First-principles data

| Crystal | System | Theory | Remark | Result |
|---|---|---|---|---|
| β-Si3N4(0001) with 6.0 OH and 6.0 NH per nm², carrying the product of O-H* + Ru(PhEt)(Et-chd) → O-Ru(PhEt)(Et-chd·H)* | reaction Ru(PhEt)(Et-chd·H)* + H2 → Ru(Et-chd·H)(H2)* + PhEt (with further changes of bonds), cell footprint 1.50 nm², gas pressure set to 10 Pa | transition-state theory on ωB97M-V//r²SCAN+rVV10 | not checked against measurements; a lower path may exist; from a constrained structure, not a true saddle; the ligand could probably leave far faster unaided; the slab has a lower form; with estimated vibrations | log10[k(250 °C)/s⁻¹] for the adsorbed precursor state reacting -0.5 |
| clean (100)-oriented TiN surface | reaction [CH3O]* + Ru(tmm)(CO)3 → [CH3O]Ru(tmm)(CO)2* + CO (Ru(tmm)(CO)3 = tricarbonyl(trimethylenemethane)ruthenium) at a full inhibitor layer of trimethoxy(phenyl)silane (bound by SiPh(OMe)3 → SiC8H11O2* + CH3O*; 1.1 per nm²), cell footprint 1.78 nm², gas pressure set to 10 Pa | transition-state theory on rev-vdW-DF2//r²SCAN+rVV10 | not checked against measurements; with estimated vibrations | Arrhenius activation energy for desorption of the gaseous product at 250 °C 0.60 eV; decadic logarithm of the rate constant for release of the gaseous product from the surface in s⁻¹ at 250 °C 10.3 |
| a-SiO2 slab with 4.1 surface OH per nm² | reaction C7H5O2* + H* → PhCOOH at a full inhibitor layer of benzoic acid (bound by PhCOOH + OH* → C7H5O2* + H2O; 3.4 per nm²), 1.45 nm² supercell | ωB97M-V//r²SCAN+rVV10 | r2SCAN+rVV10 missed its lab check on layers' densities and losses; one patch of a glass that a learned potential made; the slab has a lower form | heat of reaction at the DFT energy level (ΔE), to adsorbed products 0.80 eV; reaction energy with products at infinite separation 1.82 eV; gaseous product desorption energy 1.02 eV |
| a-HfO2 slab with 6.7 surface OH per nm² | reaction O-H* + Hf(OiPr)4 → O-Hf(OiPr)3* + iPrOH (Hf(OiPr)4 = tetraisopropoxohafnium) at a full inhibitor layer of bis(dimethylamino)dimethylsilane (bound by SiMe2(NMe2)2 + H* → SiC4H12N* + C2H7N; 1.7 per nm²), cell footprint 1.19 nm², gas pressure set to 10 Pa | transition-state theory on optB88-vdW//r²SCAN+rVV10 | not checked against measurements; a surface atom is drawn up, over an unknown barrier; one patch of a glass that a learned potential made; with estimated vibrations | Arrhenius activation energy for desorption of the gaseous product at 250 °C 0.71 eV; decadic logarithm of the rate constant for release of the gaseous product from the surface in s⁻¹ at 250 °C 10.5 |
| bare (110) face of tungsten | reaction C4H11O3Si* + H2 → Si(nBu)(OH)3 + H* at a full inhibitor layer of butyltrihydroxysilane (bound by Si(nBu)(OH)3 → SiC4H11O3* + ½ H2; 5.4 per nm²), 1.48 nm² supercell | r²SCAN+rVV10 | - | qB(reacting Si, TS) from Bader charge analysis 3.21 e |
| wurtzite CoO(0001) with 5.7 bridging OH per nm² (a model of native cobalt oxide) | reaction O-H* + MoO2Cl2 → O-MoO2Cl* + HCl at a full inhibitor layer of 3-hexyne (bound by hexyne + H* → C6H11*; 2.8 per nm²), less one molecule per cell,, 1.40 nm² supercell | optB88-vdW//r²SCAN+rVV10 | not checked against measurements; this method nearly closes the oxide's gap | transition-state energy relative to the separated reactants -1.53 eV; reaction barrier from the adsorbed state 0.67 eV; ΔE‡ shift of the TS level by the inhibitor (inhibited − uninhibited, best site on each) -0.10 eV |
| amorphous Ta2O5 (4.7 OH·nm⁻²) following chemisorption of Ru(chd)(CO)3 as Ru(chd)(CO)2* + CO | H2 adsorbed, 1.27 nm² supercell | r²SCAN+rVV10 | one patch of a glass that a learned potential made; the precursor's own reaction is doubtful; the slab has a lower form | shortest hydrogen–tantalum distance, from the molecule to the surface 3.42 Å; sum of the Bader net atomic charges over the adsorbed molecule 0.00 e |
| bare Pt(111) | reaction MoO2Cl2 → MoO2Cl* + Cl* at a full inhibitor layer of acetic acid (bound by AcOH → C2H3O2* + ½ H2; 7.2 per nm²), less one molecule per cell,, 1.67 nm² cell, gas at 10 Pa | transition-state theory on rev-vdW-DF2//r²SCAN+rVV10 | not checked against measurements; an inhibitor lifts off the surface, over an unknown barrier; from a constrained structure, not a true saddle; includes a rearrangement of the surface; the inhibitors move aside, over an unknown barrier; the product can fall back, so it assumes a further step that takes 1 s; the top may be a constrained point on the way into the layer; with estimated vibrations | log10 of the net rate per site in s⁻¹ at 250 °C, ignoring competing reactions -8.3; log10 of the net rate per site in s⁻¹ at 400 °C, ignoring competing reactions -9.3; log10 of the net rate per site in s⁻¹ at 550 °C, ignoring competing reactions -10.0 |
| amorphous TiO2 (4.1 OH/nm²) after O-H* + RuCpEt(CO)2 → O-Ru(C5H5)(CO)2* + C2H6 | H2 adsorbed, 1.46 nm² supercell | ωB97M-V//r²SCAN+rVV10 | not checked against measurements; one patch of a glass that a learned potential made | energy of molecular adsorption, with negative values meaning bound -0.11 eV |
| bare Ru(0001) | reaction C6H9* + H2 → BuCCH + H* at a full inhibitor layer of 1-hexyne (bound by BuCCH → C6H9* + ½ H2; 6.3 per nm²), 1.57 nm² cell, gas at 10 Pa | transition-state theory on r²SCAN+rVV10 | this method missed its lab check on layers' densities and losses; a higher saddle may lie on the way; a lower path may exist; the loss may only thin the layer | log10 of the net rate per site in s⁻¹ at 150 °C, ignoring competing reactions -12.5; log10 of the net rate per site in s⁻¹ at 250 °C, ignoring competing reactions -9.6; log10 of the net rate per site in s⁻¹ at 350 °C, ignoring competing reactions -7.5; log10 of the net rate per site in s⁻¹ at 450 °C, ignoring competing reactions -6.0 |
| Si0.5Ge0.5(100) carrying OH on the Si and H on the Ge of each dimer, alternately on either side of the row | Mo(CO)6 adsorbed, 1.22 nm² supercell | r²SCAN+rVV10 | not checked against measurements; one random arrangement of the alloy | energy of molecular adsorption, with negative values meaning bound -0.62 eV |
| bare Mo(110) | reaction C11H19O2* + H2 → Hthd + H* at a full inhibitor layer of 2,2,6,6-tetramethyl-3,5-heptanedione (enol) (bound by Hthd → C11H19O2* + ½ H2; 1.3 per nm²), 1.54 nm² cell, gas at 10 Pa | transition-state theory on rev-vdW-DF2//r²SCAN+rVV10 | r2SCAN+rVV10 missed its lab check on layers' densities and losses | Arrhenius activation energy for desorption of the gaseous product at 250 °C 2.53 eV; decadic logarithm of the rate constant for release of the gaseous product from the surface in s⁻¹ at 250 °C -4.3 |
| bare (111) face of copper | reaction [C4H7O2]* + Ru(tmm)(CO)3 → [C4H7O2]Ru(tmm)(CO)2* + CO (Ru(tmm)(CO)3 = tricarbonyl(trimethylenemethane)ruthenium) at a full inhibitor layer of butanoic acid (bound by nPrCOOH → C4H7O2* + ½ H2; 6.1 per nm²), less one molecule per cell,, 1.48 nm² supercell | optB88-vdW//r²SCAN+rVV10 | not checked against measurements | ΔE_rxn (separated reactants → adsorbed products) 1.15 eV |
| amorphous Al2O3 with 7.2 OH per nm² | bis(acetylacetonato)dicarbonylruthenium adsorbed, 2.22 nm² cell, gas at 10 Pa | transition-state theory on HSE06-D3(BJ)//r²SCAN+rVV10 | not checked against measurements; one patch of a glass that a learned potential made; the slab has a lower form | log10 of the equilibrium fractional coverage by the intact molecule at 250 °C, ignoring reactions -2.7 |
| clean (110)-oriented NiAl surface | reaction MoCl5 → MoCl4* + Cl* at a full inhibitor layer of butanethiol (bound by BuSH → C4H9S* + ½ H2; 6.5 per nm²), less one molecule per cell,, cell footprint 0.92 nm², gas pressure set to 10 Pa | transition-state theory on r²SCAN+rVV10 | not checked against measurements; each molecule is taken to wait as the bound ion; from a constrained structure, not a true saddle; the adsorbed precursor is ionized, so this holds only at about one per cell; the inhibitors move aside, over an unknown barrier; the reference layer relaxed to a lower form; the top may be a constrained point on the way into the layer; with estimated vibrations | log10 of the prefactor of the reaction from the adsorbed state in s⁻¹ at 400 °C 12.2; log10[k(400 °C)/s⁻¹] for the adsorbed precursor state reacting -1.8 |
| disordered RuO2 layer on Ru(0001), with 3.8 OH per nm² (a model of ruthenium's native oxide) | reaction [C4H12NSi]* + Ru(EtCp)2 → EtCp* + [C4H12NSi]Ru(EtCp)* (Ru(EtCp)2 = bis(ethylcyclopentadienyl)ruthenium) at a full inhibitor layer of bis(dimethylamino)dimethylsilane (bound by SiMe2(NMe2)2 + H* → SiC4H12N* + C2H7N; 1.9 per nm²), less one molecule per cell,, 1.57 nm² cell, gas at 10 Pa | transition-state theory on rev-vdW-DF2//r²SCAN+rVV10 | not checked against measurements; a structure isn't fully relaxed; from a constrained structure, not a true saddle; its electronic state is in doubt; one patch of a glass that a learned potential made; the final products' energy is unknown; with estimated vibrations | log10 of the net rate per site in s⁻¹ at 150 °C, ignoring competing reactions -51.1; log10 of the net rate per site in s⁻¹ at 250 °C, ignoring competing reactions -41.5; log10 of the net rate per site in s⁻¹ at 350 °C, ignoring competing reactions -35.0 |